According to r2SCAN+D3(BJ)-ATM, tetradymite-type Bi2Te2Se (R-3m, rhombohedral) (-3% strain applied along the [1-100] axis) has a mean atomic volume of 33 Å³/atom. According to WC, NbMo2W (P4/mmm, tetragonal) has a mean atomic volume of 16 Å³/atom.